Simulation summary

compound	symmetry	system	theory	defect formation energy at the valence band maximum (q = +1) [eV]	defect formation energy at the valence band maximum (q = 0) [eV]
Ta3N5	Cmcm	interstitial Li, in equilibrium with the phases into which the crystal would decompose	r2SCAN with HSE06 band edges	-1.33	0.91